Calculated properties

PBEsol predicts that a (010) slab of VNbO5 (Cm, monoclinic) (d_slab = 9.3 Å) has an E_vac − E_VBM of 6.71 eV.
PBEsol gives a (100) slab of GeSc2Se2Te2 (Imm2, orthorhombic) (d_slab = 11.2 Å) a surface energy per unit area of 0.25 J/m2.